Computed values

formula	symmetry	method	result
orthorhombic CuGaTeS	I2$_1$2$_1$2$_1$	DFT-r2SCAN	m$_h$* along a 0.52 m_0; b-axis hole mass m$_h$,b 0.69 m_0; c-axis hole effective mass 0.79 m_0
TiSi2O6	C2/c	DFT-r2SCAN	b-axis hole mass m$_h$,b 1.5 m_0; c-axis hole effective mass 2.3 m_0; m$_h$* normal to the bc plane 29 m_0
triclinic Cu$_3$CoF$_8$	P1	r²SCAN+U	effective mass of holes in the [101] direction 31 m_0
monoclinic GeF$_2$	C2/c	r²SCAN+rVV10	effective hole mass along the ab-plane normal 0.68 m_0; b-axis hole mass m$_h$,b 2.1 m_0; m$_h$* along a 11 m_0
monoclinic Cu$_2$HgSiSe$_2$S$_2$	C2	DFT-r2SCAN	hole effective mass at 19° from the normal to the ab plane 0.41 m_0; b-axis hole mass m$_h$,b 0.83 m_0; hole effective mass at 19° from the a axis 2.7 m_0
orthorhombic K$_4$Br$_2$ClF	Imma	r²SCAN+rVV10	m$_h$* along a 1.1 m_0
tetragonal Ca$_2$Ti$_2$O$_5$Br$_2$	I4/mmm	r²SCAN+rVV10	effective hole mass parallel to the ab plane 1.1 m_0
monoclinic Na$_2$Al$_2$As$_3$	P2$_1$/c	DFT-r2SCAN	b-axis hole mass m$_h$,b 1.4 m_0; m*$_h$ (5° off [101]) 2.1 m_0; effective mass of holes in the [10$\bar{1}$] direction 2.7 m_0